Simulation summary

Compound; System; Method; Remark; ⁶⁷Zn NMR quadrupolar coupling parameter C_Q [MHz]
low-density amorphous structure of InGaZnO4 at 5.24 grams per cubic centimetre; Zn atom (bonded to 4 O at 1.93 to 2.00 Å), defect-free, quenched sample 2; HSE06 on r2SCAN geometries; "such values missed their lab check; a learned potential made the glass"; 26.0